Calculated properties

r²SCAN+U run on BaNiCo2F8 [P-1, #2] finished: mean electron mass = 3.40 m_e
r²SCAN+rVV10 shifted to the HSE06 gap run on C16H17IO3 [P-1, #2] finished: onset of direct absorption at 1 per μm = 4.32 eV, calculated onset above band gap = 0.01 eV, onset of direct absorption at 10 per μm = 5.07 eV, direct absorption at 589 nm = 0.00 per μm, efficiency of an ideal solar cell 0.5 μm thick by direct absorption = 0.0 %
r²SCAN+rVV10 run on K2ZnSbH [P21/m, #11] finished: electrons per atom (filled shells, K 3p) = 6.0, band centre from the valence band top (filled shells, K 3p) = -14.29 eV, electrons per atom (filled shells, Zn 3d) = 10, band centre from the valence band top (filled shells, Zn 3d) = -6.77 eV, electrons per atom (filled shells, Sb 5s) = 1.8, band centre from the valence band top (filled shells, Sb 5s) = -8.05 eV
r²SCAN+rVV10 run on In2UBr4F2 [C2/m, #12] finished: energy above hull = 85 meV/atom, cohesive energy = 3.95 eV/atom, density = 5.37 g/cm³, formation energy with spin-orbit coupling = -1.840 eV/atom